Computed values

When a (1 1 1)-oriented surface of Hf₂Rh₆C (Fm3̄m) (4.6 Å film) is calculated with r2SCAN meta-GGA, the work function is 4.89 eV.

We ran RPA@r²SCAN on TiNbSi (Ima2) and found that its formation energy is -0.64 eV/atom.

When VSnSe₄ (C2/m) is calculated with r²SCAN+D3(BJ), the mean spacing of the layers is 6.014 Å.

When a neutral Sc-on-Ni antisite in MgSc₂Ni (P4/mmm) (32-atom cell) is calculated with r²SCAN+rVV10, the density of states within about 0.4 eV of the Fermi level is 0.773 states/eV per atom.

When the (100) surface of Ca2CuF8 (C2/m) (13.3 Å film) is calculated with PBEsol+D3(BJ), the largest spin moment on one atom is 0.546 μB.

We ran r2SCAN meta-GGA on Ti substituting for Hf (11-fold site) in Hf₆CoP₂ (P31m) (1 in 36) and found that its lattice constant a is 7.289 Å, its lattice constant c is 3.472 Å, its mean distance from the doped site to its 11 nearest neighbours is 2.961 Å and its change in volume per atom is -0.384 %.

When Ta substituting for Al in Ti₄AlN₃ (P6₃/mmc) (12.5% Ta) is calculated with r2SCAN meta-GGA, the lattice constant a is 2.976 Å, the lattice constant c is 23.56 Å, the mean distance from the doped site to its 12 nearest neighbours is 2.922 Å and the change in volume per atom is 0.397 %.

When Sr₄Zn₃SF₁₃ (P1) (far pair) is calculated with r²SCAN+rVV10 (remark: doubtful: the reference from which the result counts may be unsound), the interaction energy of the pair (negative for attraction) is -0.573 eV.